Computed values

Crystal	Symmetry	Case	expt.	Method	Remark	Result
Sr2SnPbO6	P4/mmm	at 4 GPa	-	PBE	-	change in cell volume -3.000 %
monoclinic ordered AlP0.875As0.125	Cm	under biaxial strain of +2% in the (010) plane	-	GLLB-SC	doubtful	directional harmonic mean hole mass ⟨1/mh*⟩⁻¹ 0.433 m_e
tetragonal BeCdZn6S8	P-42m	-	-	PBE	-	bulk modulus 70 GPa
Mo	-	at 12 GPa	Mo (Im-3m) at ambient pressure: a = 3.15 Å; Mo (bcc, Im-3m) at ambient pressure: density 10.24 g/cm³ (293 K)	PBEsol	-	unit-cell parameter a 3.091 Å; calculated density 10.79 g/cc; mean NN distance 2.677 Å; minimum distance from Mo to its nearest neighbors 2.677 Å; distance from molybdenum to the furthest atom in its first coordination sphere 2.677 Å; change in cell volume -3.852 %
cubic HfS2	Pa-3	-	HfS2 (P-3m1): band gap 1.96 eV (n-type)	LDA	-	calculated E_gap 0.15 eV
rhombohedral PtCoOSe	R3m	under biaxial strain of -0.8% in the (0001) plane	-	PBEsol	-	unit-cell parameter a 3.043 Å; lattice constant c 19.92 Å; calculated density 10.88 g/cc; mean NN distance 2.045 Å; minimum distance from Pt to its nearest neighbors 1.978 Å; distance from platinum to the furthest atom in its first coordination sphere 1.978 Å
orthorhombic Mg2CdPb	Pmm2	-3% biaxial strain parallel to (100), zero out-of-plane strain	-	PBE	-	calculated E_gap 0.00 eV
orthorhombic TlBiMo2O6	Pmm2	-	-	TPSS	doubtful: it includes the strain energy of another functional's geometry	formation energy per atom -1.47 eV per atom
hexagonal NbMo2WS8	P-6m2	-	-	LDA	-	volume per atom 17.1 A^3/atom
Ge	-	-	bulk modulus 75 GPa (diamond, 300 K)	rev-vdW-DF2	-	bulk modulus 57 GPa
WTa3S7Se	P3m1	-	-	LDA	doubtful	density of electronic states g(E) within roughly 0.4 eV on either side of the Fermi level 0.489 states/eV per atom
cubic CaPb3	Pm-3m	-	-	PBEsol	doubtful	Drude plasma energy ħω_p averaged over directions 4.637 eV